crystal & symmetry & system & theory & workfunction [eV] & expt. \\
\hline
YMnCu4 & F-43m & (110) surface & r2SCAN & 3.88 & - \\
BaOs2B2 (barium osmium boride) & I4/mmm & (001) slab & r2SCAN & 1.97 & - \\
(103) anti-ThCr2Si2-type BiLa2O2 surface & - & - & r2SCAN+rVV10 & 2.91 & - \\
RuPtAl2 & P4/mmm & (001) surface & r2SCAN & 4.34 & - \\
(010) ordered Cu2Te2.5Se0.5 surface & Pmmn & - & r2SCAN & 4.68 & - \\
(111) molybdenum hemicarbide surface & Pbcn & - & LDA & 4.25 & Mo2C (phase not stated): work function = 4.74 eV \\
PtTe (platinum telluride) & R-3m & (0001) slab & r2SCAN & 4.44 & - \\
Ca-Mg-Pd compound Ca2MgPd2 & Immm & (112) slab & r2SCAN & 3.22 & - \\
TiTaN2 (titanium tantalum nitride) & P63/mmc & (10-10) slab & r2SCAN & 3.64 & - \\
Li4Mo3CrSi4B4P16 & R3m & (11-20) surface, no spin & r2SCAN & 4.83 & - \\
MnAlSi (manganese aluminum silicide) & P4/nmm & (111) slab & r2SCAN & 4.45 & - \\
(100) rock-salt tantalum monocarbide surface & - & - & r2SCAN & 3.59 & TaC (Fm-3m): work function = 3.7 eV (vacuum work function) \\
Ta5Ga3C & P63/mcm & (10-10) surface & r2SCAN & 4.76 & - \\
Sc3PbBiTe (scandium lead bismuth telluride) & P63mc & (10-10) slab & r2SCAN+rVV10 & 4.12 & - \\
Ti-Nb compound TiNb2 & P-3m1 & (20-21) slab & r2SCAN+rVV10 & 3.62 & - \\
Mn-Cu-Ga compound Mn4CuGa2 & I4/mmm & (105) slab & r2SCAN & 4.22 & - \\
MnFeS2 (manganese iron sulfide) & P-3m1 & (11-21) slab & r2SCAN & 4.91 & - \\
Ca3YO4 & C2/m & (31-1) surface & r2SCAN & 3.16 & - \\
Sc3Ga2Al6Ge (scandium gallium aluminum germanide) & C2/m & (001) slab & r2SCAN & 4.31 & - \\
SrRh2Bi2 & P4/nmm & (101) surface & r2SCAN & 3.17 & - \\
NdAg2Ge2 & I4/mmm & (112) surface & r2SCAN & 4.21 & - \\
(0001) CoSn-type PtTl surface & - & - & r2SCAN & 3.79 & - \\
Li2Pd2H3 (lithium palladium hydride) & Cmmm & (311) slab & r2SCAN & 4.04 & - \\
Ta4O (tantalum oxide) & C2/m & (310) slab & PBEsol & 4.46 & - \\